First-principles data

ωB97M-V//ωB97X-D3(BJ) run on gaseous AlH2(OiPr), name: dihydrido(isopropoxo)aluminium finished: O 2p character of the orbital vacated on vertical ionization = 57 %, C 2p character of the orbital vacated on vertical ionization = 22 %, H 1s character of the orbital vacated on vertical ionization = 12 %, Al 3p character of the orbital vacated on vertical ionization = 4 %, r_rms of the orbital vacated on vertical ionisation = 1.6 Å
PBEsol on HSE06 geometries run on diamond cubic Si in Fd-3m, Al on Si's site next to interstitial Co, charge 0, spin 1, about C3v symmetry, nucleus: Si with 4 Si at 2.35 to 2.36 Å, 4.48 Å from the atom with the most spin, mean of 6 alike finished: atomic spin population (Voronoi partitioning) = 0.017 electrons
r2SCAN+rVV10 run on anatase TiO2 with 1 In for Ti and 1 interstitial Li in 8 formula units, lowest arrangement found, stress-free, space group Cm, the ideal anatase cell's axes a ≤ b (remark: not checked against measurements) finished: a = 3.822 Å, unit cell parameter b = 3.851 Å, unit-cell dimension c = 9.659 Å, Vf.u. = 35.54 Å^3, maximum lattice angle deviation from 90° = 0.2 deg
r2SCAN+rVV10 run on slab model of the orthorhombic Pca21 ZrO2 (001) surface (free-standing, 6 cation layers), polarized along c, with OH⁻ and H⁺ bound to the positive and negative surfaces respectively, each at a coverage of 1 per 27 Å² (remark: not checked against measurements) finished: average bond length of 2-fold coordinated O at the positive polar surface = 2.00 Å, average Bader charge of 2-fold coordinated O on the positive polar surface = -1.29 e, average bond length of 4-fold coordinated O at the positive polar surface = 2.22 Å, average Bader charge of 4-fold coordinated O on the positive polar surface = -1.37 e, mean bond length ⟨d⟩ between OH and its 2 cation neighbours on the face with positive bound charge = 2.25 Å, mean q_Bader of OH bound to 2 cations (P+ surface) = -0.71 e
rev-vdW-DF2//r2SCAN+rVV10 run on dehydrated a-SiO2 (1.4 free OH nm⁻², strained and exposed Si), tetrakis(ethylmethylamido)hafnium adsorbed, surface cell area 1.45 nm² (remark: not checked against measurements; one patch of a glass that a learned potential made; the slab has a lower form) finished: adsorption energy for molecular (undissociated) adsorption, negative if favourable = -3.34 eV
DFT-LDA run on lanthanum-doped wurtzite Al0.67Sc0.33N (16.7% of cation sites), (0001) film, -1% biaxial strain, one Al24Sc16La8N48 SQS, lowest-barrier unconstrained switching path found, 48 f.u. (remark: not checked against measurements) finished: transition-state energy for polarization switching, relative to the initial polar state = 35.3 meV per formula unit
HSE06 on r2SCAN geometries run on InGaZnO4 in a low-density amorphous state at 5.24 g/cm³, O atom (bonded to 1 In and 2 Ga; to 2 In, 1 Ga and 1 Zn without the defect; 2.85 Å from the defect) at an O vacancy holding two H (charge +2; as one H on metal and a hydroxyl; the missing O was bonded to 2 In and 2 Zn; nearest metals Zn at 1.9 Å, Zn at 2.0 Å, In at 2.3 Å, In at 2.7 Å and Ga at 3.5 Å) (remark: such values missed their lab check; a learned potential made the glass) finished: ¹⁷O quadrupole coupling C_Q (eQV_zz/h) = 6.15 MHz
r2SCAN-D4//PBE0-D3(BJ) run on the gas-phase reaction [Zr(OMe)4]2 → 2 Zr(OMe)4 (remark: not checked against measurements) finished: ΔH_diss(298 K) = 133.5 kJ/mol